Compound	Case	Theory	Remark	⁷¹Ga quadrupolar coupling constant C_Q [MHz]
am-InGaZnO<sub>4</sub>	Ga atom (bonded to 5 O; 2.33 Å from the defect) at an O vacancy holding two H (charge +2; as one H on metal and a hydroxyl; the missing O was bonded to 1 In and 2 Ga; nearest metals Ga at 1.9 Å, Ga at 2.1 Å, In at 2.3 Å, Zn at 2.9 Å and Zn at 3.1 Å)	LAK on r²SCAN geometries	such values missed their lab check; a learned potential made the glass; includes a lasting rearrangement of the glass; the sign means little, as η is near 1	-13.6
amorphous In-Ga-Zn oxide (In:Ga:Zn = 1:2:1)	Ga atom (bonded to 4 O; 3.02 Å from the defect) at interstitial H (charge -1; as H on metal; nearest metals Ga at 1.7 Å, Zn at 1.7 Å, Ga at 2.5 Å, Zn at 2.7 Å and Ga at 3.0 Å)	LAK on r²SCAN geometries	such values missed their lab check; a learned potential made the glass; usually not the lowest form at this charge; includes a lasting rearrangement of the glass	-22.5